First-principles data

With DFT-PBEsol, we obtain for diffusion of the pair of substitutional Cl and a vacancy on Si sites along the (011) twin boundary in MnP-type NiSi (remark: not checked against measurements) a segregation energy from the same defect in bulk NiSi (negative if bound) of -0.40 eV.